DFT results

r2SCAN+rVV10 run on a-HfO2 slab with 6.7 surface OH per nm², reaction Mo(NMe2)4 → Mo(NMe2)3* + NMe2* (Mo(NMe2)4 = tetrakis(dimethylamido)molybdenum), 1.19 nm² cell (remark: a structure isn't fully relaxed; crowded by its periodic images; one patch of a glass that a learned potential made; other bonds change too) finished: d_TS(Mo–O) of the bond formed in the reaction = 2.06 Å, d_TS(N–Hf) of the bond formed in the reaction = 2.17 Å, d_TS(Mo–N) of the bond cleaved in the reaction = 2.86 Å, lower limit of the transition-state imaginary frequency = 54 cm^-1